Simulation summary

gas-phase reaction Mo(vtms)(CO)5 → Mo(CO)5 + SiMe3(vinyl), vtms: vinyltrimethylsilane
functional: PBE0-D3(BJ)
shortest Mo–C bond distance to the departing ligand in the reactant: 2.434 Å
longest Mo–C distance to the leaving group in the reactant: 2.466 Å
total Wiberg-Mayer bond order to the leaving ligand: 0.55
total Bader charge of the departing ligand in the reactant complex: -0.05 e
vertical electronic dissociation energy (unrelaxed fragments): 160 kJ/mol